Calculated properties

TaN (P-62m), H migration by the interstitial mechanism, no tunneling, in the fastest direction, along [001] by r2SCAN + harmonic transition-state theory (remark: not checked against measurements) -> log₁₀[D(100 °C)/(m² s⁻¹)] -38.3, log₁₀[D(400 °C)/(m² s⁻¹)] -23.8, log₁₀[D(800 °C)/(m² s⁻¹)] -17.0, activation energy for diffusion from the Arrhenius slope at 400 °C 2.43 eV, log₁₀[D₀/(m² s⁻¹)] at 400 °C -5.6
CH<sub>2</sub>CCHC(CH<sub>2</sub>)O(ads) → CH<sub>2</sub>C(O)CHCCH(ads) + H(ads) on the Mo(110) surface by rev-vdW-DF2 (remark: not checked against measurements) -> reaction energy at infinite separation of the adsorbed species -0.79 eV
excess Mo atom in non-crystalline TiO<sub>2</sub>, total charge +4, E<sub>F</sub> halfway between the band edges, sample mean over cells with the metal at each cell's lowest-energy site by PBEsol on r2SCAN geometries (remark: not checked against measurements; a learned potential made the glass; charge or spin leaves the guest in some cells; an electronic state is unsure) -> solution energy relative to bulk Mo -3.28 eV, dissolution energy with respect to a free Mo atom -10.39 eV
RuAl (Pm-3m) by optB86b-vdW on r2SCAN geometries -> formation enthalpy -0.6 eV atom⁻¹ [experiment: formation enthalpy -120 kJ/mol, or -0.64 eV/atom]
H<sub>2</sub>O/m-ZrO<sub>2</sub>(001) (clean surface), molecular adsorption, coverage 0.93 nm⁻² by HSE06-D3//r2SCAN+rVV10 (remark: the surface is metastable, as it has a lower form; at best metastable, as a reacted form is lower in r2SCAN+rVV10) -> adsorption energy (negative if bound) -1.43 eV
layered hexagonal Al<sub>0.75</sub>Sc<sub>0.25</sub>N doped with 16.7 cat% La, held flat, ε<sub>xx</sub> = ε<sub>yy</sub> = 0% referred to the wurtzite phase's (0001) plane, one SQS realization, Al<sub>28</sub>Sc<sub>12</sub>La<sub>8</sub>N<sub>48</sub> by r2SCAN+rVV10 -> average Bader charge per Al atom 2.48 e, average Bader charge per La atom 1.77 e, average Bader charge per Sc atom 1.85 e, average Bader charge per N atom -2.21 e
amorphous SiO<sub>2</sub> bearing 4.1 OH groups per square nanometer, Si atom (in C8H11O2Si; bonded to 2 O and C, and to O of the surface) of the adsorbed product of the step O-H* + SiPh(OMe)3 → O-SiPh(OMe)2* + MeOH, coverage 0.69 × 10¹⁴ cm⁻² by r2SCAN ΔSCF on r2SCAN+rVV10 geometries (remark: its lab check passed, but had no case like this; one small patch, and a learned potential made the glass; the surface is metastable, as it has a lower form; the product may have lower forms) -> Si 2p3/2 core-electron binding energy (CEBE) from the adsorbate-free substrate's vacuum level on a scale anchored to one measured line 107.79 eV, binding energy offset of the silicon 2p3/2 photoemission peak from the substrate's own peak -1.07 eV, ΔBE_initial(Si 2p3/2) vs. substrate peak -0.93 eV, screening component of the substrate-referenced silicon 2p3/2 binding-energy shift -0.14 eV
Heusler Ru<sub>2</sub>NbAl by RPBE + Boltzmann transport with electron-phonon scattering (remark: the same calculation in r2SCAN missed its lab check; it has a gap, or nearly one, in some functional, so may be no metal) -> phonon contribution to the electrical resistivity at 295 K 37.1 μΩ cm, phonon-limited electron mean free path at 295 K, calculated as ρλ divided by the phonon-limited resistivity 32.7 nm
sixth transition state in the aqueous cleavage of the Si-N bond of Si(NH2)2(OH)-NHSiH3 (a cluster model of silicon nitride) by H2SO4, 3 further explicit waters, etchant at 1 mol/L, its parts already together, associative path; at this point: Si-N breaks by B3LYP-D4/C-PCM -> Si(central)–N(leaving) bond length 2.763 Å, unsigned wavenumber of the imaginary mode 101 1/cm
isolated neutral Si–I diatomic system, vs. E<sub>cm</sub>, classical scattering on the repulsive part of V(r), lowest state found by scalar-relativistic Hartree-Fock (remark: not checked against measurements) -> transport cross-section σ<sub>tr</sub> at E = 100 eV 4.46 Å², transport cross-section σ<sub>tr</sub> at E = 300 eV 2.55 Å², transport cross-section σ<sub>tr</sub> at E = 1000 eV 1.29 Å², transport cross-section σ<sub>tr</sub> at E = 3000 eV 0.606 Å²
surface reaction ZnCl(ads) + H(ads) → Zn(ads) + HCl(ads) on Cu(111) by rev-vdW-DF2 (remark: this method missed its lab check) -> activation energy relative to the separately adsorbed reactants 1.44 eV
F⁻ formation from gas-phase InF by electron attachment with loss of atomic In by ωB97M-V//ωB97X-D3(BJ) (remark: not checked against measurements) -> E<sub>th</sub> (thermochemical, 0 K) 2.01 eV
sinoite (Si<sub>2</sub>N<sub>2</sub>O), hydrogen-vacancy pair (H<sub>i</sub>–v<sub>N</sub>), lowest formation energy configuration for each q by DD-r2SCAN (remark: not checked against measurements) -> trace of the relaxation volume tensor for q = -2, E<sub>F</sub> at the VBM 4.1 Å^3, V<sub>rel</sub> (q = -2, E<sub>F</sub> = CBM) -16.1 Å^3, change in formation energy per unit tensile biaxial strain in the (001) plane for charge state -2 with the Fermi level at the valence band maximum 17 meV/%, first derivative of the defect formation energy with respect to tensile strain, [100] uniaxial stress, q = -2, Fermi level pinned at the top of the valence band -128 meV/%
gaseous NO3⁺, triplet, in loosely held pieces, cation of: the neutral radical of the nitrato ligand by ωB97X-D3(BJ) -> zero-point vibrational energy 0.344 eV
ZrO<sub>2</sub>:Sc (Pca2₁, 6.25% cation-site substitution, 1.56% of O sites vacant for charge balance), single-domain (001) epitaxial film at 0% in-plane biaxial strain, single Zr<sub>30</sub>Sc<sub>2</sub>O<sub>63</sub> SQS, 1 ∥ long axis, 3 ∥ polarization defined relative to the fluorite phase by DFT (r2SCAN) (remark: not checked against measurements) -> stiffness coefficient C44 79 GPa, stiffness coefficient C55 76 GPa, stiffness coefficient C66 110 GPa
reaction of adsorbed Al(N(CH<sub>3</sub>)<sub>2</sub>)2 with adsorbed IrCl(CO)<sub>3</sub> to give adsorbed Al(N(CH<sub>3</sub>)<sub>2</sub>)2Cl and Ir(CO)<sub>3</sub> on the Al/Ir-terminated (110) surface of IrAl by harmonic transition-state theory on r2SCAN+rVV10//rev-vdW-DF2 (remark: the same calculation in rev-vdW-DF2 missed its lab check on barriers; a lower path, on which other bonds change too, may exist; only an estimate, as no saddle converged) -> log10 of the forward rate constant in s⁻¹ at 200 °C, per site at unit coverages 7.7, log10 of the forward rate constant in s⁻¹ at 300 °C, per site at unit coverages 8.8, log10 of the forward rate constant in s⁻¹ at 400 °C, per site at unit coverages 9.6, lg(k<sub>rev</sub>/s⁻¹) at 300 °C, site-normalised, unit coverages 2.0